Computed values

compound & space group & case & functional & remark & result \\
\hline
gas-phase reaction SiH3Br → SiH2 + HBr & - & - & transition-state theory on ωB97M(2)//ωB97M-V with Lindemann falloff & the same calculation in ωB97M-V missed its lab check on main-group rates; the saddle lies below the separated products & log10 of the rate constant in s⁻¹ (300 °C, in 100 Pa of N2) -14.7 \\
amorphous In-Zn-O with In:Zn = 1:3 & - & O atom (bonded to 2 In and 2 Zn; 3.73 Å from the defect) at interstitial H (charge +1; as a hydroxyl; nearest metals Zn at 2.4 Å, Zn at 2.4 Å, Zn at 2.4 Å, In at 2.5 Å and In at 2.7 Å) & LAK on r2SCAN geometries & such values missed their lab check; a learned potential made the glass & quadrupole coupling C_Q of ¹⁷O 0.98 MHz \\
gaseous C2F2 & - & name: difluoroacetylene & B2GP-PLYP-D3(BJ)//ωB97X-D3(BJ) & not checked against measurements & anion vertical detachment energy 2.44 eV \\
isolated Pd adatom on Cu(111) & - & - & transition-state theory on RPBE with r2SCAN+rVV10's prefactor & the same calculation in r2SCAN+rVV10 missed its lab check on barriers; only a scale, as the barrier is under 3 kT & rate per path of hopping in the easiest direction (25 °C) 4e+11 s⁻¹; rate per path of hopping in the easiest direction (100 °C) 5.5e+11 s⁻¹; rate per path of hopping in the easiest direction (250 °C) 7.7e+11 s⁻¹; rate per path of hopping in the easiest direction (400 °C) 9.4e+11 s⁻¹ \\
amorphous InGaZnO4 of low density (4.75 g/cm³) & - & O atom (bonded to 1 In, 1 Ga and 1 Zn; 3.21 Å from the defect) at interstitial H (charge +1; as a hydroxyl; nearest metals In at 2.6 Å, In at 2.6 Å, Ga at 2.8 Å, Zn at 3.4 Å and In at 3.5 Å) & DFT (r2SCAN) & such values missed their lab check; a learned potential made the glass & quadrupole coupling C_Q of ¹⁷O 4.90 MHz; field-gradient asymmetry η 0.22 \\
bixbyite In2O3 & Ia-3 & Sb on In's site, S6-symmetric In site, charge +2, no free-carrier scattering & r2SCAN + T-matrix and Boltzmann transport & this method missed its lab check on dopants that give free carriers; the defect's scattering is probably a little low & lattice thermal conductivity at 300 K (1e17 defects/cm³) 13.4 W/(m K); lattice thermal conductivity at 300 K (1e18 defects/cm³) 13.4 W/(m K); lattice thermal conductivity at 300 K (1e19 defects/cm³) 13.4 W/(m K); lattice thermal conductivity at 300 K (1e20 defects/cm³) 12.8 W/(m K); lattice thermal conductivity at 300 K (1e21 defects/cm³) 10.2 W/(m K) \\
gaseous Ni(MeCp)(allyl)⁺ & - & doublet, rearranged, cation of: (allyl)(methylcyclopentadienyl)nickel & ωB97X-D3(BJ) & - & zero-point energy 5.073 eV \\
reaction cyclo[C(C(C)(CH2))CH(O)CC(C)CHCH]* → CH2C(C)CCHCHC(C)CCHO* on Ru(0001) & - & - & rev-vdW-DF2 & - & C-C distance in the transition state (breaking bond) 1.83 Å; magnitude of the transition state's imaginary frequency (rigid slab) 397 cm-1; net Bader charge on the adsorbate in the transition state -2.08 e; zero-point correction to the forward barrier -0.11 eV \\
a-TiO$_{2}$ with a surface OH coverage of 4.1 per nm² & - & reaction O-H* + MoO2Cl2 → O-MoO2Cl* + HCl at a full inhibitor layer of bis(dimethylamino)dimethylsilane (bound by SiMe2(NMe2)2 + H* → SiC4H12N* + C2H7N; 2.0 per nm²), 1.46 nm² cell, gas at 10 Pa & transition-state theory on HSE06-D3(BJ)//r2SCAN+rVV10 & not checked against measurements; one patch of a glass that a learned potential made; with estimated vibrations & Arrhenius activation energy of the reaction from the adsorbed state (400 °C) 1.23 eV; log10 of the rate constant of the reaction from the adsorbed state in s⁻¹ (400 °C) 4.0; log10 of the reverse rate constant in s⁻¹ (400 °C) 9.5; log10 of the reaction probability per collision (400 °C) -3.7 \\
polar orthorhombic (Pca21) HfO2 with Ca on 3.12% of the cation sites and compensating vacancies on 1.56% of the O sites & - & (111) film at +1% biaxial strain, one quasi-random Hf31CaO63 cell, single domain, axis 1 the long one and 3 along the polarization as counted from fluorite & r2SCAN+rVV10 & not checked against measurements & elastic constant C11 360 GPa; elastic constant C22 392 GPa; elastic constant C33 392 GPa; elastic constant C23 125 GPa; elastic constant C13 106 GPa; elastic constant C12 137 GPa \\
c-Si & - & substitutional Ta, in its lowest form at each charge & hybrid DFT (HSE06) & - & lowest principal value of the elastic dipole (positive if it expands the crystal) (charge +1, Fermi level at the valence band top) -10.7 eV; middle principal value of the elastic dipole (positive if it expands the crystal) (charge +1, Fermi level at the valence band top) 6.1 eV; highest principal value of the elastic dipole (positive if it expands the crystal) (charge +1, Fermi level at the valence band top) 6.1 eV \\
Si at the Σ11 (332)[1-10] symmetric tilt grain boundary in bcc Mo & - & substituting for Mo, 4.3 solute atoms per nm² & LAK + Landauer transport & the same calculation in r2SCAN missed its lab check on pure metals' clean boundaries; the solute changed the boundary's structure; may not be converged & specific resistance added to the clean boundary's 0.118 fΩ m²; specific resistance 1.08 fΩ m²; mean electron reflection probability 55.4 %; Landauer conductance per area 0.5155 ×10¹⁵ S/m² \\
B3 AlAs & - & Al-on-As antisite defect, in its lowest form at each charge & hybrid DFT (HSE06) & not checked against measurements & relaxation volume (charge -1, Fermi level at the valence band top) 10.6 Å³; relaxation volume (charge -1, Fermi level at the conduction band bottom) 14.1 Å³; slope of the formation energy with tensile biaxial strain in the (001) plane (charge -1, Fermi level at the valence band top, minimum over orientations) -70 meV/%; slope of the formation energy with tensile biaxial strain in the (001) plane (charge -1, Fermi level at the valence band top, maximum over orientations) -18 meV/%; slope of the formation energy with tensile strain under uniaxial stress along [110] (charge -1, Fermi level at the valence band top, minimum over orientations) -48 meV/%; slope of the formation energy with tensile strain under uniaxial stress along [110] (charge -1, Fermi level at the valence band top, maximum over orientations) 31 meV/% \\
β-Si$_{3}$N$_{4}$ & - & interstitial C, net spin 1 μB at charge -1 and 0 μB at charge -2, in a metastable form at charge -1 & hybrid DFT (HSE06) & such barriers missed their lab check, and real ones can be far lower & Marcus capture barrier (hole capture at charge -2) 0.51 eV \\
Rh & Fm-3m & interstitial B, under 1 bar each of B2H6 and H2, if no compound forms & PBEsol on rescaled r2SCAN geometries & the same calculation in r2SCAN missed its lab check on heats of solution; beyond the dilute limit, so only a formal value & log10 of the solubility in B atoms per host atom (100 °C) 8.5; log10 of the solubility in B atoms per host atom (400 °C) 7.0; log10 of the solubility in B atoms per host atom (800 °C) 6.3 \\
the reaction Al(CH3CH(CH2)CH3)2* + IrCl(CO)3* → Al(CH3CH(CH2)CH3)2Cl* + Ir(CO)3* on Al/Ir-terminated IrAl(110) & - & - & RPBE//rev-vdW-DF2 & only an estimate, as no saddle converged; the top lies below the separated reactants or products & activation barrier from the separately adsorbed reactants -0.26 eV \\
amorphous phase of Al$_{2}$SiO$_{5}$ & - & reaction Si-O + NH3 → Si-NH2 + H-O of one molecule with one Si-O bond, at one 1.57 Å bond picked for a low transition state, with the attacked Si bonded to 4 O, and the leaving O to 1 Si and 1 Al at an angle of 147° to the bond & transition-state theory on r2SCAN+rVV10 & not checked against measurements; a learned potential made the glass; other bonds change too; the search is unsure in glasses with a metal; the attacked bond doesn't fully break; no tunnelling or back reaction & log10 of the rate per bond in s⁻¹ (in equilibrium with the gas at 1 bar, 400 °C) -0.6; log10 of the rate per bond in s⁻¹ (in equilibrium with the gas at 1 bar, 900 °C) 1.8 \\
monoclinic HfO2(010) between Mo(110) electrodes & - & O atom (bonded to 2 Hf at 2.02 to 2.07 Å and 1 Mo at 2.02 Å; 2.1 Å into the monoclinic HfO2(010) from the electrode's outer plane) in a stack & LAK ΔSCF on r2SCAN geometries & atoms' shifts narrowly missed their lab check; one small model of the interface; the shift's zero is unsure by a few tenths of an eV & core-level O 1s binding-energy shift (relative to the mean line 3 to 5.5 Å from the metal in the monoclinic HfO2(010)) -0.99 eV \\
gas-phase reaction InH2Br → InH + HBr & - & - & transition-state theory on PBE0-D3(BJ) & not checked against measurements & log10 of the high-pressure rate constant in s⁻¹ (200 °C) -4.7; log10 of the high-pressure rate constant in s⁻¹ (300 °C) -1.5; log10 of the high-pressure rate constant in s⁻¹ (400 °C) 0.8 \\
a-HfO$_{2}$ with a surface OH coverage of 6.7 per nm² & - & tetrakis(tert-butoxo)hafnium adsorbed on a full inhibitor layer of acetic acid (bound by AcOH + OH* → C2H3O2* + H2O; 6.7 per nm²), less one molecule per cell,, 1.19 nm² cell, gas at 10 Pa & transition-state theory on r2SCAN+rVV10 & not checked against measurements; crowded by its periodic images; one patch of a glass that a learned potential made; with estimated vibrations & log10 of the equilibrium fractional coverage by the intact molecule, ignoring reactions (250 °C) -7.4 \\
wurtzite AlN with 16.7% B on the cation sublattice & - & (0001) film at +3% biaxial strain, one quasi-random Al40B8N48 cell & DFT (LDA) & the same calculation in r2SCAN+rVV10 missed its lab check & electromechanical coupling kt² 15.9 % \\
H atom elimination upon electron attachment to isolated C$_{2}$H$_{5}$I yielding CH$_{2}$ICH$_{2}$⁻ as fragments held weakly together & - & parent molecule: iodoethane & PBE0-D3(BJ)//ωB97X-D3(BJ) & not checked against measurements & thermochemical threshold energy at 0 K 0.85 eV \\
amorphous Ga2O3 & - & Ga atom (bonded to 5 O at 1.85 to 2.13 Å), defect-free, quenched sample 2 & LAK on r2SCAN geometries & such values missed their lab check; a learned potential made the glass & quadrupole coupling C_Q of ⁷¹Ga -17.7 MHz \\
HF adsorbed on bare tetragonal SrTiO3(001), SrO-ended & - & coverage 0.83 per nm², reacted: split into F (on Sr) and H (on O), 1 F-H bond opened & rev-vdW-DF2//r2SCAN+rVV10 & not checked against measurements; the real surface's reconstruction is left out & reactive adsorption energy from the gas (negative if exothermic) -2.16 eV \\